First-principles data

We ran DFT-r2SCAN on orthorhombic Sc2Nb3Si3 (space group Amm2) and found that its average QTAIM atomic volume of Sc is 11.6 Å3, its average QTAIM atomic volume of Nb is 17.0 Å3 and its average QTAIM atomic volume of Si is 21.4 Å3. We ran r²SCAN+rVV10 on monoclinic CsGaSnS4 (space group P2_1/m) and found that its average QTAIM atomic volume of Cs is 38.6 Å3, its average QTAIM atomic volume of Ga is 12.4 Å3, its average QTAIM atomic volume of Sn is 18.2 Å3 and its average QTAIM atomic volume of S is 33.4 Å3. We ran DFT-r2SCAN on tetragonal CaAg2P4O12 (space group P4/nbm) and found that its average QTAIM atomic volume of Ag is 18.6 Å3, its average QTAIM atomic volume of Ca is 11.9 Å3, its average QTAIM atomic volume of P is 2.9 Å3 and its average QTAIM atomic volume of O is 14.7 Å3. We ran DFT-r2SCAN on trigonal BaMgRu2O8 (space group P-3) and found that its average QTAIM atomic volume of Ba is 24.3 Å3, its average QTAIM atomic volume of Mg is 4.6 Å3, its average QTAIM atomic volume of Ru is 12.8 Å3 and its average QTAIM atomic volume of O is 16.5 Å3. When SrCa8Mg4 (space group I4/mmm) is calculated with DFT-r2SCAN, the average QTAIM atomic volume of Sr is 30.1 Å3, the average QTAIM atomic volume of Ca is 25.1 Å3 and the average QTAIM atomic volume of Mg is 64.0 Å3. We ran DFT-r2SCAN on La2MnIr4Ge3 (space group P-4m2) and found that its average QTAIM atomic volume of La is 20.2 Å3, its average QTAIM atomic volume of Mn is 12.0 Å3, its average QTAIM atomic volume of Ir is 22.4 Å3 and its average QTAIM atomic volume of Ge is 14.9 Å3. When monoclinic CsCoF6 (space group C2/m) is calculated with r²SCAN+U, the average QTAIM atomic volume of Cs is 35.7 Å3, the average QTAIM atomic volume of Co is 5.7 Å3 and the average QTAIM atomic volume of F is 15.7 Å3. When rhombohedral Pd12Au6In (space group R-3) is calculated with DFT-r2SCAN, the average QTAIM atomic volume of Pd is 15.4 Å3, the average QTAIM atomic volume of Au is 17.2 Å3 and the average QTAIM atomic volume of In is 14.3 Å3. When triclinic V4O5F7 (space group P1) is calculated with r²SCAN+U, the average QTAIM atomic volume of V is 6.8 Å3, the average QTAIM atomic volume of O is 14.6 Å3 and the average QTAIM atomic volume of F is 13.7 Å3. When tetragonal ScTi2GaN (space group P4/mmm) is calculated with DFT-r2SCAN, the average QTAIM atomic volume of Sc is 10.6 Å3, the average QTAIM atomic volume of Ti is 11.9 Å3, the average QTAIM atomic volume of Ga is 26.7 Å3 and the average QTAIM atomic volume of N is 12.3 Å3. When YCuGa2 (space group R-3m) is calculated with DFT-r2SCAN, the average QTAIM atomic volume of Y is 16.8 Å3, the average QTAIM atomic volume of Cu is 16.3 Å3 and the average QTAIM atomic volume of Ga is 20.7 Å3. When trigonal Hf6O (space group P-31m) is calculated with DFT-r2SCAN, the average QTAIM atomic volume of Hf is 21.0 Å3 and the average QTAIM atomic volume of O is 10.1 Å3. When La3Ge4Si2 (space group C2/m) is calculated with DFT-r2SCAN, the average QTAIM atomic volume of La is 23.2 Å3, the average QTAIM atomic volume of Ge is 23.9 Å3 and the average QTAIM atomic volume of Si is 22.4 Å3. When triclinic Er6NiI10 (space group P-1) is calculated with r²SCAN+rVV10, the average QTAIM atomic volume of Er is 17.5 Å3, the average QTAIM atomic volume of Ni is 30.5 Å3 and the average QTAIM atomic volume of I is 46.0 Å3. We ran DFT-r2SCAN on YCu2Al2 (space group I4/mmm) and found that its average QTAIM atomic volume of Y is 15.9 Å3, its average QTAIM atomic volume of Cu is 23.6 Å3 and its average QTAIM atomic volume of Al is 11.1 Å3. We ran r²SCAN+U on monoclinic BaDyFe4O7 (space group P2_1) and found that its average QTAIM atomic volume of Ba is 24.2 Å3, its average QTAIM atomic volume of Dy is 13.6 Å3, its average QTAIM atomic volume of Fe is 10.9 Å3 and its average QTAIM atomic volume of O is 14.2 Å3.